N2 on Si-terminated NbSi2(10-12) with 5.9 N atoms per nm² preadsorbed (surface cell area 1.53 nm²) was studied in rev-vdW-DF2 (remark: the surface itself rearranges; the layer rearranges into a lower form than its reference), where its closest N(ads)–Si(surf) contact equals 1.75 Å, its closest N(ads)–Nb(surf) contact equals 2.19 Å and its intra-adsorbate N–N bond length equals 1.40 Å.

A C atom (bonded to 3 H and C) of intact adsorbed EtI on hydroxylated monoclinic ZrO2(-111), with 4.5 bridging OH per nm² (coverage 0.75 per nm²) was studied in r2SCAN ΔSCF on r2SCAN+rVV10 geometries (remark: not checked against measurements), where its core-level C 1s binding-energy shift (relative to C bonded to 3 H and C in gaseous EtI) equals -0.83 eV, its initial-state part of the C 1s shift (relative to C bonded to 3 H and C in gaseous EtI) equals 0.30 eV and its final-state (screening) part of the C 1s shift (relative to C bonded to 3 H and C in gaseous EtI) equals -1.13 eV.

Al_Si near the Si3N4/Al0.25Ga0.75N heterointerface on the polar faces (a-Si3N4, 2.6 Å from interface 1 on metal-polar Al0.25Ga0.75N(0001), site with 4 N neighbours) was studied in DFT-HSE06 (remark: one site in one model; involves a charge at which the stack's own anions bond to each other; the defect moves or rebonds away from this site; not converged with the cell's size; this method missed its lab check), where its defect transition level above the valence band of Al0.25Ga0.75N for charge +2 → +1, without lattice relaxation after the transition equals 1.97 eV, its Franck-Condon relaxation energy in charge state +1 after the vertical transition from +2 equals 0.91 eV, its defect transition level above the valence band of Al0.25Ga0.75N for charge +1 → +2, without lattice relaxation after the transition equals 0.35 eV, its Franck-Condon relaxation energy in charge state +2 after the vertical transition from +1 equals 0.72 eV and its mass-weighted displacement ΔQ between charge states +2 and +1 equals 2.0 amu^½ Å.

an extra Ni atom in hydrogenated amorphous carbon (a-C:H) with 36% H (charge 0, mean over cells' lowest sites) was studied in DFT-r2SCAN (remark: not checked against measurements; the glass is a bond-switching model), where its incorporation energy with respect to bulk Ni equals 0.99 eV and its solution energy relative to a free nickel atom equals -3.60 eV.